{"formula": "Ca3Ge4", "sg": "P6_3/m", "case": "vacant Ge site, Wyckoff 12i, x = 0.09, y = 0.35, z = 0.1, growth conditions giving the defect its lowest formation energy", "xc": "r2SCAN with HSE06 band edges", "remark": "further charges may be stable", "formation energy with Fermi level at valence band top (charge 0) [eV]": 1.17}
{"formula": "SbSiTe3", "sg": "R-3", "case": "O replacing Te, optimal growth conditions for forming the defect", "xc": "r2SCAN+rVV10 with HSE06 band edges", "formation energy with Fermi level at valence band top (charge 0) [eV]": 2.38, "formation energy with Fermi level at valence band top (charge -1) [eV]": 3.06, "formation energy with Fermi level at valence band top (charge -2) [eV]": 4.03}
{"formula": "potassium tritelluride", "sg": "Pnma", "case": "O replacing Te, growth environment most conducive to this defect, lattice site 4c (0.24, 0.25, 0.79)", "xc": "r2SCAN+rVV10 with HSE06 band edges", "remark": "further charges may be stable", "formation energy with Fermi level at valence band top (charge +1) [eV]": 1.01, "formation energy with Fermi level at valence band top (charge 0) [eV]": 1.28, "formation energy with Fermi level at valence band top (charge -2) [eV]": 3.15}
{"formula": "Cu2ScInO4", "sg": "P-3m1", "case": "vacant O site, 2d (1/3, 2/3, z) with z = 0.41, growth limit where the defect's ΔH_f is lowest", "xc": "r2SCAN with HSE06 band edges", "remark": "further charges may be stable", "formation energy with Fermi level at valence band top (charge 0) [eV]": 2.57}
{"formula": "LiTa3O8", "sg": "C2/c", "case": "Ce on Li's site, in the growth that favours it most", "xc": "r2SCAN with HSE06 band edges", "remark": "further charges may be stable", "formation energy with Fermi level at valence band top (charge +3) [eV]": -9.95, "formation energy with Fermi level at valence band top (charge +2) [eV]": -7.05, "formation energy with Fermi level at valence band top (charge +1) [eV]": -2.12}
{"formula": "kyanite (Al2SiO5)", "case": "Al-on-Si antisite defect, Wyckoff 2i, x = 0.31, y = 0.29, z = 0.67, growth conditions giving the defect its lowest formation energy", "xc": "r2SCAN with HSE06 band edges", "remark": "further charges may be stable", "formation energy with Fermi level at valence band top (charge 0) [eV]": 1.59, "formation energy with Fermi level at valence band top (charge -1) [eV]": 3.56}
{"formula": "Ag3NbSe2S2", "sg": "Cmm2", "case": "N replacing S, optimal growth conditions for forming the defect", "xc": "r2SCAN+rVV10 with HSE06 band edges", "remark": "further charges may be stable", "formation energy with Fermi level at valence band top (charge +1) [eV]": 3.50, "formation energy with Fermi level at valence band top (charge -1) [eV]": 3.96}
{"formula": "Ca3Ga2N4", "sg": "C2/c", "case": "vacant N site, Wyckoff site 8f, x = 0.12, y = 0.33, z = 0.02, optimal growth conditions for forming this defect", "xc": "r2SCAN with HSE06 band edges", "remark": "further charges may be stable", "formation energy with Fermi level at valence band top (charge +3) [eV]": -1.03, "formation energy with Fermi level at valence band top (charge +2) [eV]": -0.85, "formation energy with Fermi level at valence band top (charge +1) [eV]": -0.35, "formation energy with Fermi level at valence band top (charge 0) [eV]": 2.26, "formation energy with Fermi level at valence band top (charge -1) [eV]": 4.65, "formation energy with Fermi level at valence band top (charge -2) [eV]": 7.86}
{"formula": "NbSe2Cl2", "sg": "P-1", "case": "H at an interstitial site, optimal growth conditions for forming the defect", "xc": "r2SCAN+rVV10 with HSE06 band edges", "formation energy with Fermi level at valence band top (charge +1) [eV]": 1.35, "formation energy with Fermi level at valence band top (charge 0) [eV]": 1.57, "formation energy with Fermi level at valence band top (charge -1) [eV]": 2.40}
{"formula": "Ca2Zr3O8", "sg": "C2/m", "case": "Zr self-interstitial, optimal growth conditions for forming the defect", "xc": "r2SCAN with HSE06 band edges", "remark": "further charges may be stable", "formation energy with Fermi level at valence band top (charge +4) [eV]": -13.95, "formation energy with Fermi level at valence band top (charge +3) [eV]": -10.21, "formation energy with Fermi level at valence band top (charge +2) [eV]": -5.83, "formation energy with Fermi level at valence band top (charge +1) [eV]": -1.40, "formation energy with Fermi level at valence band top (charge 0) [eV]": 3.16}
{"formula": "KCu2NbSe4", "sg": "Ama2", "case": "Fe on Nb's site, in the growth that favours it most", "xc": "r2SCAN+rVV10 with HSE06 band edges", "formation energy with Fermi level at valence band top (charge +1) [eV]": 0.21, "formation energy with Fermi level at valence band top (charge 0) [eV]": 0.56, "formation energy with Fermi level at valence band top (charge -1) [eV]": 1.46, "formation energy with Fermi level at valence band top (charge -2) [eV]": 2.88}
{"formula": "Cu2CdSiTe2S2", "sg": "Fmm2", "case": "Li replacing Cd, optimal growth conditions for forming the defect", "xc": "r2SCAN with HSE06 band edges", "formation energy with Fermi level at valence band top (charge 0) [eV]": 0.39, "formation energy with Fermi level at valence band top (charge -1) [eV]": 0.44}
{"formula": "CsRb2CdH5", "sg": "I4/mcm", "case": "Rb-on-Cs antisite defect, chemical potential limit: equilibrium with host decomposition phases", "xc": "r2SCAN with HSE06 band edges", "formation energy with Fermi level at valence band top (charge +2) [eV]": -1.80, "formation energy with Fermi level at valence band top (charge +1) [eV]": -0.46, "formation energy with Fermi level at valence band top (charge 0) [eV]": 0.05}
{"formula": "hexagonal zinc sulfide", "case": "Fe replacing Zn, optimal growth conditions for forming the defect", "xc": "r2SCAN with HSE06 band edges", "formation energy with Fermi level at valence band top (charge +1) [eV]": -0.80, "formation energy with Fermi level at valence band top (charge 0) [eV]": 0.28, "formation energy with Fermi level at valence band top (charge -1) [eV]": 3.17}
{"formula": "YAgSe2", "sg": "P212121", "case": "N on Se's site, site 4a at 0.23 0.99 0.53, in the growth that favours it most", "xc": "r2SCAN with HSE06 band edges", "formation energy with Fermi level at valence band top (charge 0) [eV]": 3.04, "formation energy with Fermi level at valence band top (charge -1) [eV]": 3.07}
{"formula": "chalcopyrite copper indium telluride", "case": "In-on-Cu antisite defect, optimal growth conditions for forming the defect", "xc": "r2SCAN+rVV10 with HSE06 band edges", "remark": "further charges may be stable", "formation energy with Fermi level at valence band top (charge +2) [eV]": 0.04, "formation energy with Fermi level at valence band top (charge 0) [eV]": 1.59}